Simulation summary

Task: estimate the DFT (PBEsol) result for trigonal Ba2Al3InO8 [P3, trigonal].
Answer: average high-frequency dielectric constant 3.282, n_avg (long-wavelength limit, mean over directions) 1.812 and birefringence (n_e − n_o) -0.026

Task: estimate the DFT-LDA result for cubic RbTaO3 [Pm-3m, cubic].
Answer: average high-frequency dielectric constant 5.746, n_avg (long-wavelength limit, mean over directions) 2.397 and birefringence (n_e − n_o) 0.000

Q: What does r2SCAN meta-GGA give for Rb2HgBr3Cl [Cm]?
A: The average high-frequency dielectric constant is 3.130 and the n_avg (long-wavelength limit, mean over directions) is 1.769.

Task: estimate the DFT (PBEsol) result for rhombohedral CdHgZn5S7 [R3m, rhombohedral] (remark: doubtful).
Answer: average high-frequency dielectric constant 6.746 and n_avg (long-wavelength limit, mean over directions) 2.597

Q: What does r2SCAN+D3(BJ) give for tetragonal AgAlGeS4 [I-4, tetragonal]?
A: The average high-frequency dielectric constant is 5.626, the n_avg (long-wavelength limit, mean over directions) is 2.372 and the birefringence (n_e − n_o) is -0.051.

Task: estimate the r2SCAN meta-GGA result for Rb2PdCd2Cl8 [C2/m].
Answer: average high-frequency dielectric constant 3.218 and n_avg (long-wavelength limit, mean over directions) 1.794

Q: What does DFT (PBEsol) give for triclinic Ca2Zr2PbGeO10 [P1, triclinic]?
A: The average high-frequency dielectric constant is 4.659 and the n_avg (long-wavelength limit, mean over directions) is 2.158.

Q: What does DFT (PBEsol) give for tetragonal BaAg2SiS4 [I-42m, tetragonal]?
A: The average high-frequency dielectric constant is 6.728 and the n_avg (long-wavelength limit, mean over directions) is 2.594.